LaMgIO6 [P-31c] was studied in DFT (PBE), where its E_f equals -1.82 eV atom⁻¹. Within r2SCAN+U, Ag2Fe3O2F7 [Ima2] is found to have an E_f of -1.98 eV atom⁻¹. LuSI [Pmmn] was studied in r2SCAN+rVV10, where its E_f equals -2.00 eV atom⁻¹. Within r2SCAN0, LiMgCl₃ [C2/m] is found to have an E_f of -2.15 eV atom⁻¹. Mn₂PdF₆ [P3̄1m] was studied in r2SCAN+U, where its E_f equals -2.42 eV atom⁻¹. Within DFT (PBE), BH3 [P21/c] (no spin) is found to have an E_f of -0.04 eV atom⁻¹. Within DFT (r2SCAN), GdBC [Cmmm] is found to have an E_f of -0.06 eV atom⁻¹. Within r2SCAN+U, Mn₄NI₅ [I4̄] is found to have an E_f of -0.63 eV atom⁻¹. Within DFT (r2SCAN), Sr₂(PO₄)F [I4̄2d] is found to have an E_f of -3.32 eV atom⁻¹. BaPt₂Cd₃ [P6/mmm] (spin polarization neglected) was studied in DFT (r2SCAN), where its E_f equals -0.51 eV atom⁻¹. ordered NiSn₀.₂₅Ge₀.₇₅ [Pm] was studied in DFT (r2SCAN), where its E_f equals -0.21 eV atom⁻¹. Within DFT (r2SCAN), KSi₂ [P6₃/mmc] is found to have an E_f of -0.01 eV atom⁻¹. Within DFT (r2SCAN), LiSc2NbC2 [P63/mmc] is found to have an E_f of -0.53 eV atom⁻¹. Within DFT (PBE), Rh₂Sb [Pnma] is found to have an E_f of -0.33 eV atom⁻¹. RbUBe₄P₄ [P4/mmm] was studied in DFT (r2SCAN), where its E_f equals -0.62 eV atom⁻¹. sodium tetrachloroferrate [P2₁2₁2₁] was studied in r2SCAN+U+rVV10, where its E_f equals -1.39 eV atom⁻¹. Mg6MnO8 [Fm-3m] was studied in DFT (r2SCAN), where its E_f equals -2.82 eV atom⁻¹. Within DFT (r2SCAN), Tl₂TaF₇ [P4̄m2] is found to have an E_f of -2.97 eV atom⁻¹. rhombohedral aluminum carbide [R3̄m] was studied in hybrid DFT (HSE06), where its E_f equals -0.18 eV atom⁻¹. As measured, Al4C3 (R-3m) has a formation enthalpy of -209 kJ/mol (298 K). Within DFT (r2SCAN), orthorhombic cesium lead bromide [Pnma] is found to have an E_f of -1.50 eV atom⁻¹. AlSb [I-43d] was studied in r2SCAN+rVV10, where its E_f equals -0.05 eV atom⁻¹. Measurements on AlSb (sphalerite, F-43m) find a formation enthalpy of -12.44 kcal/mol (298 K, extrapolated from 800 K with constant ΔCp, solid-electrolyte emf). CsBiS₂ [C2/c] was studied in r2SCAN+rVV10, where its E_f equals -0.87 eV atom⁻¹. K₂Al₂Ti₃O₁₀ [C2/m] was studied in r2SCAN+rVV10, where its E_f equals -3.10 eV atom⁻¹. Within r2SCAN+U, Ni4FeO5 [C2/m] is found to have an E_f of -1.27 eV atom⁻¹. Within r2SCAN+rVV10, rubidium magnesium phosphate [R3̄] is found to have an E_f of -2.74 eV atom⁻¹. Ti₂ON [R3̄m] was studied in DFT (PBE), where its E_f equals -2.11 eV atom⁻¹. LaCrGe₃ [P6₃/mmc] was studied in DFT (PBE), where its E_f equals -0.45 eV atom⁻¹. Mn₇O₁₂ [P1̄] was studied in DFT (r2SCAN), where its E_f equals -2.03 eV atom⁻¹. HfMoB₄ [P6/mmm] was studied in DFT (r2SCAN), where its E_f equals -0.66 eV atom⁻¹. Within DFT (r2SCAN), FePd₂Au [P4/mmm] is found to have an E_f of -0.16 eV atom⁻¹. Within r2SCAN+rVV10, NbNi₈Te₂ [P3̄] is found to have an E_f of 0.02 eV atom⁻¹. Within DFT (r2SCAN), NiCr2O4 [Fd-3m] is found to have an E_f of -2.04 eV atom⁻¹. When NiCr2O4 (Fd-3m) is measured, the formation enthalpy is -1375.7 kJ/mol (cubic, 298 K).